Calculations on ordered InP0.5Sb0.5(11-20) (space group No. 156) (slab thickness = 8.7 Å) with PET-OMAD-S (machine-learned potential) yield a surface energy γ of 0.39 J m-2. Calculations on Sn3SeTe2(10-10) (space group No. 164) (slab thickness = 3.8 Å) with PET-OMAD-S (machine-learned potential) yield a surface energy γ of 0.54 J m-2. Calculations on the (0001) surface of hcp Cu (space group P63/mmc) (12.6 Å film) with DFT (PBE) yield a surface energy γ of 1.28 J m-2. Experimentally, Cu (Fm-3m) has a mean surface energy of 1.72 J/m² (at melting point). Calculations on B27 titanium monosilicide(0 0 1) (slab thickness = 9.9 Å) with DFT-LDA (remark: doubtful: it includes the strain energy of another functional's geometry) yield a surface energy γ of 2.83 J m-2. Calculations on ordered Mg0.5Zn0.5O(11-20) (space group No. 156) (slab thickness = 9.9 Å) with DFT (PBE) yield a surface energy γ of 1.11 J m-2. Calculations on rock-salt lithium bromide(0 0 1) (space group No. 225) (slab thickness = 8.3 Å) with DFT (PBE) yield a surface energy γ of 0.10 J m-2. Calculations on the (10-10) surface of AgCl (space group P63mc) (10.9 Å film) with rSCAN (remark: doubtful: it includes the strain energy of another functional's geometry) yield a surface energy γ of 0.07 J m-2. Calculations on AlBAs2(11-20) (space group No. 160) (slab thickness = 7.4 Å) with PET-OMat-S (machine-learned potential) yield a surface energy γ of 0.55 J m-2. Calculations on ordered SnS0.5Se0.5(1 0 0) (space group No. 31) (slab thickness = 4.1 Å) with r2SCAN meta-GGA (remark: doubtful: it includes the strain energy of another functional's geometry) yield a surface energy γ of 0.21 J m-2. With MACE-MPA-0 (machine-learned potential), we obtain for BiSi2NbO8(1 0 0) (space group No. 119) (slab thickness = 3.4 Å) a surface energy γ of 0.64 J m-2. Calculations on the (11-20) surface of Cd2SSe (space group R3m) (8.4 Å film) with Stillinger-Weber (force field) yield a surface energy γ of 0.84 J m-2. Calculations on InSn(1 1 0) (space group No. 123) (slab thickness = 11.7 Å) with DFT-LDA (remark: doubtful: it includes the strain energy of another functional's geometry) yield a surface energy γ of 0.65 J m-2. Calculations on the (110) surface of half-Heusler TiNiSn (space group F-43m) (10.4 Å film) with DFT-LDA (remark: doubtful: it includes the strain energy of another functional's geometry) yield a surface energy γ of 2.23 J m-2. With r2SCAN+rVV10, we obtain for the (010) surface of TiNiGe2 (space group Pmn21) (11.5 Å film) (remark: doubtful: it includes the strain energy of another functional's geometry) a surface energy γ of 1.39 J m-2. With DFT (PBEsol), we obtain for the (0001) surface of Fe2S3 (space group R-3c) (6.9 Å film) (remark: doubtful) a surface energy γ of 1.46 J m-2. With DFT-LDA, we obtain for the (100) surface of Fe2Co5 (space group C2/m) (11.8 Å film) (remark: doubtful: it includes the strain energy of another functional's geometry) a surface energy γ of 3.69 J m-2. With DFT (PBE), we obtain for RuCoSi4(1 1 0) (space group No. 12) (slab thickness = 3.6 Å) (remark: doubtful: it includes the strain energy of another functional's geometry) a surface energy γ of 1.71 J m-2. With PBE+D3, we obtain for rhombohedral lanthanum aluminate(11-20) (space group No. 167) (slab thickness = 5.4 Å) (remark: doubtful: it includes the strain energy of another functional's geometry) a surface energy γ of 1.68 J m-2. With r2SCAN meta-GGA, we obtain for wurtzite mercury sulfide(10-10) (space group No. 186) (slab thickness = 3.6 Å) a surface energy γ of 0.17 J m-2. Calculations on the (010) surface of TaNbO5 (space group P21/m) (7.7 Å film) with MACE-MPA-0 (machine-learned potential) yield a surface energy γ of 0.60 J m-2. With DFT (PBEsol), we obtain for the (10-11) surface of trigonal Te (space group P3121) (15.8 Å film) (remark: doubtful: the cells may differ in a second way, such as a distortion that only some of them made, so their differences needn't come from the stated change) a surface energy γ of 0.34 J m-2. Calculations on B2 nickel monoaluminide(1 1 0) (space group No. 221) (slab thickness = 10.2 Å) with DFT (PBE) yield a surface energy γ of 1.59 J m-2. With PET-OMAD-S (machine-learned potential), we obtain for GaBNSb(11-20) (space group No. 156) (slab thickness = 8.6 Å) a surface energy γ of 0.24 J m-2. Calculations on TaW(0 1 0) (space group No. 35) (slab thickness = 4.6 Å) with DFT (PBEsol) yield a surface energy γ of 3.06 J m-2.